Simulation summary

crystal, space group, case, functional, remark, result
BiInO3, C2/m, -, vdW-DF-cx, -, hole effective mass (harmonic mean over directions) 0.943 m₀
Al1 O4 P1, "I-4, tetragonal", [110] axis strained uniaxially by +2.4%, GGA-PBEsol, doubtful, hole effective mass (harmonic mean over directions) 3.362 m₀
half-Heusler TaFeSb, -, -, r²SCAN, -, hole effective mass (harmonic mean over directions) 0.922 m₀; arithmetic mean of the Voigt and Reuss shear moduli 98.08 GPa; aggregate Young's modulus Y (VRH) 251.1 GPa; c11 358.9 GPa; c12 105.7 GPa
Cd3 Cu2 P10, "R3m, rhombohedral", [1-100] axis strained uniaxially by -0.5%, GGA-PBEsol, -, hole effective mass (harmonic mean over directions) 0.311 m₀; ΔE vs. the undeformed cell 0.201 meV/atom; uniaxial normal stress (compression negative) -0.642 GPa